## bare monoclinic HfO2(001), Si atom (bonded to N and 3 C; Si-N 1.72 Å, Si-C 1.85 to 1.93 Å) of intact adsorbed SiMe3(NHSiMe3), coverage 0.95 per nm²
PBEsol ΔSCF on r2SCAN+rVV10 geometries results
remark: not checked against measurements; the surface is metastable, as it has a lower form; at best metastable, as a reacted form is lower; a bond of the surface opens
Si 2p3/2 BE shift relative to Si bonded to N and 3 C in gaseous SiMe3(NHSiMe3): 0.33 eV

## β-Si3N4(0001) (6.0 NH2/nm², 6.0 NH/nm²), Hf atom (in a molecule with no bond to the surface; bonded to 4 N) of intact adsorbed Hf(NEtMe)4, adsorbed at an areal density of 0.67/nm²
HSE06 ΔSCF on r2SCAN+rVV10 geometries results
remark: not checked against measurements; less sure for a transition metal in a compound
shift in Hf 4f7/2 binding energy from that of Hf with 4 N nearest neighbours in Hf(NEtMe)4 vapour: -0.46 eV

## oxygen vacancy with added fluorine near the interface between Si4O5N2 and (001) silicon, 0.6 Å into the a-Si4O5N2 from interface 1
HSE06 results
remark: one site in one model
net spin magnetic moment in charge state -1: 0.00 μ_B
length of the shortest bond formed by the F atom, with Si, charge state -1: 1.575 Å
IAO charge of the F atom, charge state -1: -0.54 e

## trimethyl(methylcyclopentadienyl)platinum on clean palladium (111), molecular adsorbate, areal density 0.95 nm⁻²
r2SCAN+rVV10 results
shortest bond from adsorbate C to surface Pd: 2.23 Å
largest change in Pt-C bond length on adsorption: 0.134 Å
largest C-C bond length change, adsorbed minus free molecule: 0.046 Å
largest change in C-H bond length on adsorption: 0.019 Å

## GaN, Fe incorporated on the Ga sublattice next to a N self-interstitial, charge -1, spin 3/2, about Cs symmetry, nucleus: Ga with 4 N at 1.91 to 1.98 Å, 3.24 Å from the atom with the most spin, mean of 2 alike
r2SCAN on HSE06 geometries results
e²qQ/h for ⁶⁹Ga: -12.9 MHz
Voronoi spin population of the atom: 0.005 electrons

## a-In-Ga-O (cation ratio In:Ga = 1:2), O atom (bonded to 3 In and 1 Ga; 3.69 Å from the defect) at interstitial H (charge -1; as H on metal; nearest metals In at 1.7 Å, In at 2.3 Å, Ga at 3.0 Å, In at 3.1 Å and Ga at 3.1 Å)
HSE06 on r2SCAN geometries results
remark: such values missed their lab check; a learned potential made the glass; usually not the lowest form at this charge
C_Q (e²qQ/h) of ¹⁷O: -2.60 MHz

## first intermediate in silicon nitride wet etching, modeled as aqueous Si-N hydrolysis of the Si(NHSiH3)2(NH2)-NH2 cluster with assistance from NH3, 3 further explicit waters, etchant at 1 mol/L, associative path; at this point: adduct
ωB97M-V/SMD//B3LYP-D4 results
Wiberg bond index of the Si–N bond to the leaving group: 0.59
charge of the central Si in Knizia's intrinsic atomic orbital scheme: 1.69 e
q_IAO(leaving N): -0.98 e
Wiberg bond index of the newly formed Si–O bond: 0.47

## the aqueous cleavage of the Si-Si bond of SiH-Si at a corner of a ten-atom cage cut from silicon and capped with H, as on a (111) face (a cluster model of silicon) by water (helped by H3PO4), 3 further explicit waters, etchant at 1 mol/L, a second alternative to the lowest path found, direct path with no adduct
LC-ωPBE-D3(BJ)/SMD//B3LYP-D4 results
remark: this method missed its lab check
Δ‡G at 25 °C (greatest increase from the reactants or any preceding local minimum): 179.6 kJ mol⁻¹

## clean C54 TiSi2(001) surface, surface Si atom (bonded to Si and 4 Ti, and to Mo of the adsorbate; 0.1 Å below the adsorbate-free surface's top heavy atom; one of 2 alike) beside intact adsorbed MoCl5, adsorbed at an areal density of 0.64/nm²
r2SCAN on r2SCAN+rVV10 geometries results
remark: the thin slab distorts; the surface is metastable, as it has a lower form; at best metastable, as a reacted form is lower
ground-state Bader charge of Si: -0.36 e
final-state Bader charge of Si, including the core-hole charge: -0.99 e

## dissociation of adsorbed CH3CH2OH to adsorbed CH3CHOH and H on Ru(0001) with 2.5 preadsorbed acetylacetonate ligands per nm², 1.59 nm² cell, acac: acetylacetonate
harmonic transition-state theory on RPBE//rev-vdW-DF2 results
remark: any barrier to entering the layer is left out
common logarithm of the reaction probability per surface collision from the gas phase at 300 °C, layer blocking not included: -14.5

## zircon-type ZrSiO4, Ta incorporated on the Si sublattice
DD-RSH-CAM results
remark: spin-orbit coupling matters here, and is left out; less sure for a partly filled d or f shell; a charge may not be stable; an unsure finite-size correction; the carriers may be the host's own; this method missed its lab check
(4-/5-) level relative to the valence band maximum: 7.80 eV
(4-/5-) level's depth below the conduction band minimum: 0.19 eV

## a (001) superlattice of rock-salt MgO and ZnO, 1 and 1 cation planes in turn, stress-free, space group P4/mmm, pseudocubic axes a ≤ b
PBEsol results
remark: the same calculation in PBEsol on the r2SCAN+rVV10 structure missed its lab check
ε_∞ along a: 4.27
b-axis optical permittivity: 4.27
ε_∞ (E ∥ c): 4.28

## adsorbate-free AlSb(110), reaction PH2C(CH3)3(g) → PHC(CH3)3* + H* (dissociative adsorption; PHC(CH3)3 goes to the Al atom and H to the Sb atom) at two bonded surface atoms (bare Al and bare Sb), periodic surface cell, 1.61 nm²
r2SCAN+rVV10 results
TS distance between the P and Al atoms that become bonded: 2.38 Å
TS distance between the H and Sb atoms that become bonded: 1.86 Å
transition-state interatomic distance of the P–H bond broken in the reaction: 1.98 Å
lower-bound estimate of the transition structure's imaginary frequency: 651 cm^-1

## amorphous In-Ga-Zn oxide (In:Ga:Zn = 2:1:3), O atom (bonded to 2 In, 1 Ga and 1 Zn; 3.42 Å from the defect) at an O vacancy (charge +2; the missing O was bonded to 2 In and 1 Zn; nearest metals Zn at 2.4 Å, Zn at 2.6 Å, In at 2.7 Å, In at 3.0 Å and In at 3.1 Å)
HSE06 on r2SCAN geometries results
remark: such values missed their lab check; a learned potential made the glass
C_Q (e²qQ/h) of ¹⁷O: -3.09 MHz

## amorphous In2O3, In atom (bonded to 5 O; 2.71 Å from the defect) at interstitial H (charge +1; as a hydroxyl; nearest metals In at 2.6 Å, In at 2.7 Å, In at 2.7 Å, In at 2.9 Å and In at 2.9 Å)
r²SCAN results
remark: such values missed their lab check, which had only other elements; a learned potential made the glass
¹¹⁵In quadrupole coupling C_Q (eQV_zz/h): 159 MHz
asymmetry parameter η of the electric field gradient tensor: 0.66

## Zn2SnO4 (P4122) with Mo on 3.12% of the Zn sites (7.7×10²⁰ cm⁻³), periodic array of neutral dopants, site beside 6 O, at the undoped r2SCAN lattice, no spin-orbit coupling
LAK on r2SCAN geometries results
remark: the same calculation in HSE06 missed its lab check
computed band-gap change ΔE_g for jellium electron doping of the pure host to the same carrier concentration: -0.004 eV
optical band gap widening (undoped host, same electron concentration, jellium background): 0.940 eV
optical effective mass for the same electron doping modelled by a uniform neutralising background instead of dopants: 0.399 m₀
intraband plasma frequency of the pure host at equal electron doping with a homogeneous neutralizing background: 1.63 eV

## rearranged form of bare monoclinic ZrO2(001), after replacing 8.4 O per nm² by S, reaction O(surface) + 1/2 S2(g) → S(surface) + 1/2 O2(g), 1.07 nm² cell
r2SCAN+rVV10 results
remark: not checked against measurements; a rebuilt layer, which a real surface needn't reach
cumulative average reaction energy up to this coverage, starting from zero: 1.84 eV

## amorphous mixed oxide of indium, gallium and zinc in the atomic proportions 2:1:2, O atom (bonded to 1 In, 1 Ga and 1 Zn at 1.85 to 2.06 Å), quenched sample no. 5, free of defects
r2SCAN with semicore states results
remark: such values missed their lab check; a learned potential made the glass
C_Q (e²qQ/h) of ¹⁷O: 3.96 MHz

## a shorted capacitor of tetragonal (P4mm) PbZr0.5Ti0.5O3 (001) between O-ended IrO2(101) electrodes, 11 cation planes thick, ending in PbO, ordered alloy, rutile IrO2 strained to fit the film, single domain
TASK on r2SCAN+rVV10 geometries results
remark: the same calculation in HSE06 missed its lab check; the electrode is strained by up to 5.9%; an interface reacted
electron SBH at the interface on the tail side of the polarization vector: 2.17 eV
conduction-band offset from the electrode Fermi level (P toward the interface): 1.57 eV
hole injection barrier at the electrode from which the polarization points away: 1.24 eV
p-type Schottky barrier with polarisation pointing towards the interface: 1.84 eV

## CdTe (space group F-43m), Cd vacancy at the Te core of the 30° Shockley partial, Burgers vector 1/6⟨112⟩, line along ⟨110⟩, glide plane (111), lowest core structure found, one defect per 18.5 Å of line
HSE06 on r2SCAN geometries results
remark: the same calculation in r2SCAN missed its lab check in Si
binding energy to the dislocation, positive if they attract, Fermi level 57% of the way up the gap, charge 0 at the core and -2 in the bulk: 0.89 eV
binding energy to the dislocation in charge state 0 (positive = attractive): 1.53 eV
binding energy to the dislocation in charge state -2 (positive = attractive): -0.36 eV

## uncovered (110) face of molybdenum, N atom (bonded to 2 C and Hf, and to Mo of the surface; one of 3 alike) of intact adsorbed Hf(NEt2)4, adsorbed at an areal density of 0.65/nm²
RPBE ΔSCF on r2SCAN+rVV10 geometries results
remark: not checked against measurements
core-level N 1s binding-energy shift (relative to N bonded to 2 C and Hf in gaseous Hf(NEt2)4, after adding the adsorbate-free surface's work function): 0.60 eV

## single hydrogen atom on the (100) face of gold
transition-state theory on PBEsol with r2SCAN+rVV10's prefactor results
remark: the same calculation in r2SCAN+rVV10 missed its lab check on barriers
hop frequency per pathway in the easiest direction at 25 °C: 1.4e+10 s⁻¹
hop frequency per pathway in the easiest direction at 100 °C: 5.9e+10 s⁻¹
hop frequency per pathway in the easiest direction at 250 °C: 3.2e+11 s⁻¹
hop frequency per pathway in the easiest direction at 400 °C: 8.3e+11 s⁻¹

## a free-standing (100) film of 6 cation layers cut from polar orthorhombic (Pca21) Hf0.5Zr0.5O2, polar axis c, Hf and Zr in alternate planes, in-plane lattice relaxed, with areas as cut, bare, faces named by its polarization as cut
r2SCAN+rVV10 results
remark: this method missed its lab check; the film left that phase as it relaxed, and what it became depends on the search
cation interlayer relaxation Δd_1,2 vs. bulk (counted from the P+ surface): -7.5 %
cation interlayer relaxation Δd_2,3 vs. bulk (counted from the P+ surface): 8.8 %
cation interlayer relaxation Δd_3,4 vs. bulk (counted from the P+ surface): -8.0 %
cation interlayer relaxation Δd_4,5 vs. bulk (counted from the P+ surface): 8.8 %
cation interlayer relaxation Δd_5,6 vs. bulk (counted from the P+ surface): -7.5 %

## cubic Y2O3, Zr incorporated on the Y sublattice, 6-fold O-coordinated Y site, mean distance 2.28 Å, total magnetic moment 1 μB for q = 0 and 0 μB for q = -1, metastable configuration for q = -1
r²SCAN results
remark: from an extrapolated curve; such values missed their lab check
E_rel (q = -1, from the q = 0 geometry): 0.77 eV
mean number of phonons emitted (Huang–Rhys factor) on relaxing in charge state -1 from the charge 0 geometry: 21

## one H atom on free-standing graphene with a divacancy
r2SCAN+rVV10 results
remark: r2SCAN+rVV10 missed the one such barrier measured; a trap on the path costs more to leave; only between two bound sites, not for getting free; leaving the opening costs more
E_a for sheet penetration from the landing site: 0.08 eV

## bare (110) surface of InP, etch step HF(g) → F (on 1 In) + H (on 1 P) (HF splitting its H-F bond, starting over In and P), supercell cross-section 1.47 nm²
RPBE//r2SCAN+rVV10 results
remark: not checked against measurements
adsorption energy E_ads before reaction (negative = exothermic): -0.32 eV
ΔE_rxn from isolated reactants to product: -0.42 eV
reaction energy of the same dissociation, from separated reactants to the lowest product found (bonding may differ from the equation): -0.58 eV

## GeTe (space group R3m, No. 160), polar rhombohedral structure, in uniaxial strain normal to (0001), lateral lattice held
r²SCAN results
tensile stress (true) at 15% extension: 1.70 GPa
tensile stress (true) at 18% extension: 1.71 GPa
tensile stress (true) at 21% extension: 1.69 GPa
tensile stress (true) at 24% extension: 1.63 GPa

## metal-ferroelectric-metal stack of (111)-oriented Pca2_1 Hf0.5Zr0.5O2 and Rh(111) electrodes at zero bias, 6 cation planes thick, ordered alloy, fcc Rh strained to fit the film, abrupt single-domain model, polarization counted from cubic fluorite, with 1/2 O removed and 1/2 N added for each outermost cation at its top interface, polarized toward the top interface
TASK on r2SCAN+rVV10 geometries results
remark: not checked against measurements
Δ(E_CBM − E_F) at the top interface relative to the stoichiometric termination: -0.50 eV

## amorphous mixed oxide of indium, gallium and zinc in the atomic proportions 3:2:1, 15 non-hydroxyl O atoms (those within 4 Å of the defect) at interstitial H (charge +1; as a hydroxyl; nearest metals Ga at 2.2 Å, Ga at 2.4 Å, Zn at 2.5 Å, In at 3.0 Å and In at 3.0 Å)
r²SCAN results
remark: not checked against measurements; a learned potential made the glass; without the cell's charged background, about 0.2 eV higher per unit of positive charge
average O 1s XPS binding-energy shift (initial-state approximation, referenced to the same atoms without the defect): 0.14 eV

## Ge–Si bond scission in aqueous Ge(SiH3)2(OH)-SiH3, a molecular model of SiGe, by H2O with the aid of NH3, 3 extra explicit H2O, [etchant] = 1 M, direct, adduct-free alternative to the lowest pathway found
PBE0-D3(BJ)/SMD//B3LYP-D4 results
remark: this method missed its lab check; rough, as a constrained structure stands in for a saddle; ωB97M-V's barriers for Ge and SiGe are far above those from measured etch rates
Δ‡G at 25 °C (greatest increase from the reactants or any preceding local minimum): 119.1 kJ mol⁻¹

## dimerized Si0.5Ge0.5(100) (2×1) with one Cl adsorbed on every dimer atom, one impact of a neutral 50 eV Ar atom, incident at 55° from the normal, on a line that passes 1.64 Å from Cl 2.0 Å above the top and 1.44 Å from Cl 1.9 Å above the top, slab at 0 K
PBEsol on r2SCAN geometries results
remark: not checked against measurements; a longer run might end differently; one trajectory, not a mean
net impact-induced energy change after slab relaxation, counting departed species at rest and taking the unimpacted slab plus free projectile as zero: 1.87 eV

## MgO, Sc incorporated on the Mg sublattice next to a Mg vacancy defect, charge +2, spin 3/2, about C2v symmetry, nucleus: O with 6 Mg at 2.09 to 2.13 Å, 5.12 Å from the atom with the most spin, mean of 2 alike
r2SCAN on HSE06 geometries results
¹⁷O nuclear quadrupole coupling e²Qq/h: -0.93 MHz
Voronoi spin population of the atom: 0.043 electrons